First-principles data

With r2SCAN+D3(BJ), we obtain for a sheet of AlGeTe3 [P-31m] (1 layer) a theoretical bandgap energy of 1.61 eV.
Calculations on the Ag3Te(100) surface [I4/mmm] (10.7 Å slab) with EV93 yield a mean density of states in a window of roughly ±0.2 eV centred on EF of 0.171 states/eV per atom.